DFT (r2SCAN) run on amorphous multicomponent oxide with In, Ga and Zn cations in a mole ratio of 4:1:1, Ga atom (bonded to 4 O; 3.10 Å from the defect) at interstitial H (charge +1; as a hydroxyl; nearest metals In at 2.5 Å, In at 2.6 Å, In at 2.8 Å, Ga at 3.1 Å and In at 3.1 Å) (remark: such values missed their lab check; a learned potential made the glass) finished: quadrupole interaction constant C_Q of the ⁷¹Ga nucleus = 15.3 MHz, EFG asymmetry parameter η = 0.28